DFT results

rhombohedral Bi2Te3 in R-3m, interstitial Ru; r2SCAN+rVV10 (remark: the spin is unsure; a lower state may be missing); Ru site-projected magnetic moment inside the PAW augmentation sphere, defect charge +1 0.53 Bohr magnetons; Ru site-projected magnetic moment inside the PAW augmentation sphere, defect charge 0 1.02 Bohr magnetons